crystal, space group, system, method, remark, average nearest-neighbor distance at the 6-coordinate Al site [Å]
CrCdAlF6, P312, on the lattice of CrCdInF6, HSE06, doubtful: two programs disagree under PBEsol, 2.797